Simulation summary

B3LYP-D4/C-PCM with 12 explicit outer waters predicts that aqueous-phase [Cd(C6H5O7)(H2O)5]− (capped trigonal prismatic, singlet, ligand bound by 1 alcohol OH and 1 carboxyl O, protonated at coordinated alcohol O; ligand, in any protonation state: citrate) has an average Cd–O(carboxyl) bond length of 2.262 Å, a mean bond length from Cd to the ligand's alcohol OH of 2.564 Å, a Cd–water bond distance (avg.) of 2.403 Å, a number of solute–H···OH₂ hydrogen bonds to the outer waters of 7 and a total number of HBs accepted from the outer solvating waters of 11.